Computed values

Formula  Symmetry  System  Method  Remark  Energy of formation [eV]
LaYGaAl  F-43m  neutral vacancy on the Y sublattice, pure-element reservoirs, 32-atom supercell  r2SCAN  doubtful  2.37